DFT results

| Crystal | Symmetry | System | Functional | Remark | Result |
|---|---|---|---|---|---|
| ordered LuTa₀.₅Nb₀.₅O₄ | P2 | - | SevenNet-0 (machine-learned potential) | doubtful: it relaxed to a cell whose proportions differ from the given one's by over 8% | volume 12.6 Å³ per atom |
| NbMnRhAl | F4̄3m | - | DFT (PBEsol) | - | density of states within about 0.2 eV of the Fermi level 0.088 states/eV per atom; shear modulus (Hill average) 107.1 GPa; Young's modulus (Hill average) 277.6 GPa; elastic constant C11 377.4 GPa; elastic constant C12 151.0 GPa; elastic constant C44 103.2 GPa |
| Ta₂MoS₄Te₂ | P3m1 | - | HSE06+D3(BJ) | - | density of states within about 0.2 eV of the Fermi level 0.503 states/eV per atom |
| FeNi2B | Pnma | +1% biaxial strain in the (001) plane | SevenNet-0 (machine-learned potential) | - | volume 9.7 Å³ per atom |